First-principles data

Task: estimate the r2SCAN result for an As dangling bond backed by one each of As, Ga and In, with an Cl atom added, near the interface of Al$_2$O$_3$ on As-terminated In$_{0.5}$Ga$_{0.5}$As(001) (1.3 Å into the In0.5Ga0.5As from interface 2, the lower As-terminated (001) face of In0.5Ga0.5As against Al2O3) (remark: one site in one model; the site was built around H, so may be tight; a lower structure may be missing; the passivant doesn't stay bonded at the defect; the defect moves or rebonds away from this site; not checked against measurements).
Answer: energy of reaction for passivation, with the atomic chemical potential fixed by Cl$_2$ molecules and E$_F$ at the centre of the In$_{0.5}$Ga$_{0.5}$As band gap (negative if energy is released) -1.22 eV and reaction energy of passivation by HCl with 1/2 H$_2$ released (negative if exothermic), E$_F$ at mid-gap of In$_{0.5}$Ga$_{0.5}$As -0.25 eV

Task: estimate the HSE06 result for missing O atom with Cl added, near the boundary of amorphous HfO$_2$ on amorphous SiO$_2$ (2.7 Å into the amorphous HfO2 from interface 1) (remark: one site in one model; includes a wider rearrangement of the stack; a lower structure may be missing; not checked against measurements).
Answer: passivation energy with respect to molecular Cl$_2$ for E$_F$ at midgap of amorphous HfO$_2$ (exothermic < 0) -0.60 eV and ΔE$_{pass}$ for HCl → passivated defect + 1/2 H$_2$, E$_F$ at midgap of a-HfO$_2$ (negative = exothermic) 0.38 eV